amorphous In-Ga-O with In:Ga = 2:1, O atom (bonded to 2 In and 1 Ga; 2.45 Å from the defect) at an O vacancy holding two H (charge +2; as one H on metal and a hydroxyl; the missing O was bonded to 4 In; nearest metals In at 2.1 Å, In at 2.2 Å, In at 2.5 Å, In at 2.6 Å and Ga at 3.6 Å) / r²SCAN (remark: such values missed their lab check; a learned potential made the glass) / NQCC C_Q for ¹⁷O: 4.17 MHz / asymmetry parameter η of the electric field gradient tensor: 0.79
amorphous form of In2O3, O atom (bonded to 4 In; 3.21 Å from the defect) at two interstitial H from a split H2 (charge 0; as one H on metal and a hydroxyl; the metals nearest to either H are In at 1.7 Å, In at 2.7 Å, In at 2.8 Å, In at 2.9 Å and In at 3.2 Å) / r²SCAN (remark: such values missed their lab check; a learned potential made the glass; includes a lasting rearrangement of the glass) / NQCC C_Q for ¹⁷O: -1.66 MHz / asymmetry parameter η of the electric field gradient tensor: 0.57
amorphous phase of In-Ga-Zn-O with 1:3:2 cation stoichiometry, O atom (bonded to 1 In and 2 Ga; 3.92 Å from the defect) (the lower in coupling of 2 such) at interstitial H (charge +1; as a hydroxyl; nearest metals Ga at 2.4 Å, Ga at 2.5 Å, Ga at 2.5 Å, Zn at 2.6 Å and In at 3.1 Å) / HSE06 on r2SCAN geometries (remark: such values missed their lab check; a learned potential made the glass) / NQCC C_Q for ¹⁷O: 5.11 MHz
amorphous In-Ga-Zn oxide (In:Ga:Zn = 3:1:1), O atom (bonded to 3 In; to 4 In without the defect; 3.27 Å from the defect) at an O vacancy (charge 0; the missing O was bonded to 2 In, 1 Ga and 1 Zn; nearest metals Ga at 1.4 Å, In at 2.0 Å, In at 2.2 Å, Zn at 2.6 Å and Ga at 3.2 Å) / HSE06 on r2SCAN geometries (remark: such values missed their lab check; a learned potential made the glass; it may ionize in a larger cell) / NQCC C_Q for ¹⁷O: 4.18 MHz
amorphous phase of In-Ga-Zn-O with 2:3:1 cation stoichiometry, O atom (bonded to 1 In, 1 Ga and 1 Zn at 1.86 to 2.11 Å), sample 7, generated by quenching, no defect introduced / HSE06 on r2SCAN geometries (remark: such values missed their lab check; a learned potential made the glass) / NQCC C_Q for ¹⁷O: 5.43 MHz
amorphous In-Ga-O with In:Ga = 1:2, O atom (bonded to 1 In and 2 Ga; 3.99 Å from the defect) (the lower in coupling of 2 such) at an O vacancy holding two H (charge 0; as two H on metals; the missing O was bonded to 3 Ga; nearest metals Ga at 1.9 Å, Ga at 2.3 Å, Ga at 2.4 Å, Ga at 2.9 Å and Ga at 3.0 Å) / LAK on r2SCAN geometries (remark: such values missed their lab check; a learned potential made the glass) / NQCC C_Q for ¹⁷O: 4.75 MHz
amorphous phase of In-Ga-Zn-O with 4:1:1 cation stoichiometry, O atom (bonded to 2 In, 1 Ga and 1 Zn; 3.04 Å from the defect) at an O vacancy with one H 3.6 Å away (charge -1; as H on metal; the missing O was bonded to 2 In, 1 Ga and 1 Zn; the metals nearest to the vacant site are Zn at 1.8 Å, In at 1.8 Å, Zn at 2.5 Å, In at 2.7 Å and In at 3.5 Å) / LAK on r2SCAN geometries (remark: such values missed their lab check; a learned potential made the glass; it may ionize in a larger cell; metals trap two of the electrons, and in HSE06 such forms are almost never as stable as charge +1) / NQCC C_Q for ¹⁷O: 2.10 MHz
amorphous In-Ga-O with In:Ga = 1:5, O atom (bonded to 1 In and 2 Ga; 2.64 Å from the defect) at an O vacancy with one H 3.2 Å away (charge -1; as H on metal; the missing O was bonded to 3 Ga; the metals nearest to the vacant site are Ga at 1.6 Å, In at 1.8 Å, Ga at 2.1 Å, Ga at 3.1 Å and Ga at 3.4 Å) / r²SCAN (remark: such values missed their lab check; a learned potential made the glass; metals trap two of the electrons, and in HSE06 such forms are almost never as stable as charge +1; the sign means little, as η is near 1) / NQCC C_Q for ¹⁷O: -5.37 MHz / asymmetry parameter η of the electric field gradient tensor: 0.94
amorphous phase of In-Ga-Zn-O with 5:1:3 cation stoichiometry, O atom (bonded to 2 In and 2 Zn; 2.75 Å from the defect) at an O vacancy holding one H (charge +1; as H on metal; the missing O was bonded to 2 In and 2 Zn; nearest metals In at 1.9 Å, Zn at 2.0 Å, Zn at 2.4 Å, In at 2.6 Å and Ga at 3.5 Å) / LAK on r2SCAN geometries (remark: such values missed their lab check; a learned potential made the glass) / NQCC C_Q for ¹⁷O: 2.43 MHz
amorphous phase of In-Ga-Zn-O with 1:4:1 cation stoichiometry, O atom (bonded to 3 Ga; 2.52 Å from the defect) at interstitial H (charge -1; as H on metal; nearest metals Ga at 1.7 Å, Zn at 1.8 Å, Ga at 2.8 Å, Ga at 3.0 Å and Ga at 3.1 Å) / HSE06 on r2SCAN geometries (remark: such values missed their lab check; a learned potential made the glass; usually not the lowest form at this charge) / NQCC C_Q for ¹⁷O: 5.81 MHz
a-InGaZnO4 (cooling rate 3 K/ps), O atom (bonded to 1 In, 2 Ga and 1 Zn; 3.07 Å from the defect) at an O vacancy holding one H (charge -1; as H on metal; the missing O was bonded to 3 Ga; nearest metals Ga at 1.7 Å, Ga at 2.0 Å, Ga at 2.2 Å, Ga at 3.0 Å and Zn at 3.3 Å) / r²SCAN (remark: such values missed their lab check; a learned potential made the glass; metals trap two of the electrons, and in HSE06 such forms are almost never as stable as charge +1) / NQCC C_Q for ¹⁷O: -3.54 MHz / asymmetry parameter η of the electric field gradient tensor: 0.53
amorphous Ga-Zn-O with Ga:Zn = 1:1, O atom (bonded to 2 Ga and 1 Zn at 1.81 to 1.93 Å), sample 5, generated by quenching, no defect introduced / r²SCAN (remark: such values missed their lab check; a learned potential made the glass) / NQCC C_Q for ¹⁷O: 5.53 MHz / asymmetry parameter η of the electric field gradient tensor: 0.40
amorphous In-Zn-O with In:Zn = 2:1, O atom (bonded to 3 In and 1 Zn; 2.86 Å from the defect) at an O vacancy (charge +2; the missing O was bonded to 2 In and 1 Zn; nearest metals Zn at 1.5 Å, In at 2.1 Å, Zn at 2.7 Å, In at 2.9 Å and Zn at 3.1 Å) / LAK on r2SCAN geometries (remark: such values missed their lab check; a learned potential made the glass) / NQCC C_Q for ¹⁷O: 1.53 MHz
amorphous Ga-Zn oxide (Ga:Zn = 1:2), O atom (neighbours Ga at 1.89 Å (which has 3 O), Zn at 1.91 Å (4 O), Zn at 2.01 Å (4 O); 3.41 Å from the defect) at an O vacancy holding one H (charge -1; as H on metal; the missing O was bonded to 1 Ga and 3 Zn; nearest metals Ga at 1.7 Å, Zn at 1.9 Å, Zn at 2.1 Å, Zn at 2.3 Å and Ga at 3.5 Å) / HSE06 on r2SCAN geometries (remark: such values missed their lab check; a learned potential made the glass; metals trap two of the electrons, and in HSE06 such forms are almost never as stable as charge +1) / NQCC C_Q for ¹⁷O: 4.54 MHz / asymmetry parameter η of the electric field gradient tensor: 0.73
amorphous Ga-Zn oxide (Ga:Zn = 5:1), O atom (bonded to 3 Ga at 1.86 to 1.88 Å), defect-free, quenched sample 7 / r²SCAN (remark: such values missed their lab check; a learned potential made the glass) / NQCC C_Q for ¹⁷O: 6.17 MHz / asymmetry parameter η of the electric field gradient tensor: 0.33
amorphous phase of In-Ga-Zn-O with 10:1:1 cation stoichiometry, O atom (bonded to 3 In at 2.09 to 2.23 Å), sample 6, generated by quenching, no defect introduced / r²SCAN (remark: such values missed their lab check; a learned potential made the glass) / NQCC C_Q for ¹⁷O: 5.36 MHz / asymmetry parameter η of the electric field gradient tensor: 0.30
amorphous phase of In-Ga-Zn-O with 1:2:1 cation stoichiometry, O atom (bonded to 2 In and 2 Zn; 2.82 Å from the defect) at an O vacancy (charge +2; the missing O was bonded to 1 In and 2 Ga; nearest metals In at 2.4 Å, Ga at 2.4 Å, Zn at 2.7 Å, Zn at 2.8 Å and Zn at 3.0 Å) / r²SCAN (remark: such values missed their lab check; a learned potential made the glass) / NQCC C_Q for ¹⁷O: 2.14 MHz / asymmetry parameter η of the electric field gradient tensor: 0.71
amorphous Ga-Zn-O with Ga:Zn = 1:5, O atom (bonded to 1 Ga and 2 Zn; 2.87 Å from the defect) at an O vacancy with one H 2.3 Å away (charge -1; as H on metal; the missing O was bonded to 1 Ga and 3 Zn; the metals nearest to the vacant site are Zn at 1.3 Å, Ga at 1.5 Å, Zn at 2.0 Å, Zn at 2.4 Å and Zn at 3.5 Å) / HSE06 on r2SCAN geometries (remark: such values missed their lab check; a learned potential made the glass; metals trap two of the electrons, and in HSE06 such forms are almost never as stable as charge +1) / NQCC C_Q for ¹⁷O: 3.35 MHz
amorphous phase of In-Ga-Zn-O with 1:1:4 cation stoichiometry, O atom (bonded to 2 In and 2 Zn; 3.08 Å from the defect) at an O vacancy holding two H (charge +2; as one H on metal and a hydroxyl; the missing O was bonded to 1 In, 1 Ga and 2 Zn; nearest metals Ga at 1.9 Å, Zn at 2.0 Å, In at 2.6 Å, Ga at 3.3 Å and Zn at 3.5 Å) / HSE06 on r2SCAN geometries (remark: such values missed their lab check; a learned potential made the glass; the structure isn't a minimum in HSE06; the sign means little, as η is near 1) / NQCC C_Q for ¹⁷O: 2.48 MHz
amorphous phase of In-Ga-Zn-O with 3:2:1 cation stoichiometry, O atom (bonded to 1 In, 1 Ga and 2 Zn; to 1 In, 1 Ga and 1 Zn without the defect; 3.03 Å from the defect) at interstitial H (charge +1; as a hydroxyl; nearest metals Zn at 2.3 Å, Ga at 2.4 Å, In at 2.6 Å, Ga at 3.0 Å and In at 3.0 Å) / r²SCAN (remark: such values missed their lab check; a learned potential made the glass; the sign means little, as η is near 1) / NQCC C_Q for ¹⁷O: -2.55 MHz / asymmetry parameter η of the electric field gradient tensor: 0.98
amorphous form of Ga2O3, O atom (bonded to 3 Ga at 1.85 to 1.88 Å) (the lower in coupling of 2 such), sample 8, generated by quenching, no defect introduced / r²SCAN (remark: such values missed their lab check; a learned potential made the glass) / NQCC C_Q for ¹⁷O: 4.89 MHz / asymmetry parameter η of the electric field gradient tensor: 0.10
amorphous phase of In-Ga-Zn-O with 2:1:3 cation stoichiometry, O atom (bonded to 1 In and 2 Ga; 3.11 Å from the defect) at interstitial H (charge +1; as a hydroxyl; nearest metals Ga at 2.4 Å, Zn at 2.6 Å, Zn at 2.7 Å, In at 2.7 Å and Ga at 3.0 Å) / r²SCAN (remark: such values missed their lab check; a learned potential made the glass) / NQCC C_Q for ¹⁷O: 5.04 MHz / asymmetry parameter η of the electric field gradient tensor: 0.34
amorphous In-Zn-O with In:Zn = 5:1, O atom (bonded to 4 In; 3.50 Å from the defect) at interstitial H (charge -1; as H on metal; nearest metals In at 1.9 Å, In at 2.0 Å, In at 2.9 Å, In at 3.1 Å and In at 3.3 Å) / r²SCAN (remark: such values missed their lab check; a learned potential made the glass; usually not the lowest form at this charge; includes a lasting rearrangement of the glass) / NQCC C_Q for ¹⁷O: 2.27 MHz / asymmetry parameter η of the electric field gradient tensor: 0.83
amorphous In-Ga oxide (In:Ga = 3:1), O atom (bonded to 3 In at 2.05 to 2.12 Å), defect-free, quenched sample 5 / r²SCAN (remark: such values missed their lab check; a learned potential made the glass) / NQCC C_Q for ¹⁷O: 4.54 MHz / asymmetry parameter η of the electric field gradient tensor: 0.41
amorphous In-Ga-O with In:Ga = 1:1, O atom (bonded to 3 In at 2.04 to 2.07 Å), sample 5, generated by quenching, no defect introduced / HSE06 on r2SCAN geometries (remark: such values missed their lab check; a learned potential made the glass) / NQCC C_Q for ¹⁷O: 4.77 MHz
amorphous phase of In-Ga-Zn-O with 5:1:6 cation stoichiometry, O atom (bonded to 1 In, 1 Ga and 2 Zn at 1.83 to 2.35 Å), sample 5, generated by quenching, no defect introduced / HSE06 on r2SCAN geometries (remark: such values missed their lab check; a learned potential made the glass) / NQCC C_Q for ¹⁷O: -3.25 MHz
amorphous In-Ga-Zn oxide (In:Ga:Zn = 1:3:6), O atom (bonded to 3 Ga; 3.15 Å from the defect) at an O vacancy (charge 0; the missing O was bonded to 1 Ga and 3 Zn; nearest metals Ga at 1.6 Å, Zn at 1.6 Å, Zn at 2.1 Å, Zn at 2.4 Å and Ga at 3.4 Å) / HSE06 on r2SCAN geometries (remark: such values missed their lab check; a learned potential made the glass) / NQCC C_Q for ¹⁷O: 4.61 MHz
amorphous Ga-Zn oxide (Ga:Zn = 2:1), O atom (of a hydroxyl; neighbours Ga at 1.93 Å (which has 5 O), Zn at 2.18 Å (5 O), Zn at 2.24 Å (5 O); H at 0.971 Å; 0.97 Å from the defect) at interstitial H (charge +1; as a hydroxyl; nearest metals Ga at 2.3 Å, Zn at 2.6 Å, Zn at 2.6 Å, Ga at 3.0 Å and Zn at 3.3 Å) / LAK on r2SCAN geometries (remark: such values missed their lab check; a learned potential made the glass) / NQCC C_Q for ¹⁷O: -5.73 MHz / asymmetry parameter η of the electric field gradient tensor: 0.60
amorphous In-Zn-O with In:Zn = 1:5, O atom (bonded to 4 Zn; 2.75 Å from the defect) at an O vacancy (charge +2; the missing O was bonded to 2 In and 2 Zn; nearest metals Zn at 2.3 Å, Zn at 2.4 Å, In at 2.4 Å, In at 2.7 Å and Zn at 2.9 Å) / LAK on r2SCAN geometries (remark: such values missed their lab check; a learned potential made the glass) / NQCC C_Q for ¹⁷O: 2.38 MHz